Simulation summary

Formula; Symmetry; Case; Functional; Remark; Result
TeI2; P42/mnm; -; rev-vdW-DF2; -; cell volume per atom 47 Å³ per atom
Al3InAs4; P-43m; +1% uniaxial strain along [110]; PBE; -; lowest Γ-point phonon frequency excluding acoustic modes (imaginary reported as negative) 68.76 1/cm
HfWO₅; C2; -; r2SCAN; doubtful; hole eff. mass (directional harmonic avg.) 3.187 m_e
HfTa3O8; P4/mmm; -; SevenNet-0 (machine-learned potential); -; cell volume per atom 11 Å³ per atom
SnO; -; ultrathin sheet, biaxial in-plane strain ε = +1%; PBEsol; without LO-TO splitting; maximum zone-center phonon frequency (no LO-TO splitting) 514 1/cm
Sc2CoNbO6; C2/m; -; SevenNet-l3i5 (machine-learned potential); without LO-TO splitting; maximum zone-center phonon frequency (no LO-TO splitting) 670 1/cm
WAg; Pm3̄m; -; PBE; -; "density of states N(E) averaged over approximately EF ± 0.2 eV 1.260 states/eV per atom; Fermi-surface average of vF 3.755 10⁵ m/s"
Mg2ZnO3; C2/m; -3% biaxial strain in the (001) plane; rigid-ion Morse (force field); -; "strain energy per atom 19.89 meV/atom; direction-averaged in-plane stress σip (positive for tension) -11.92 GPa"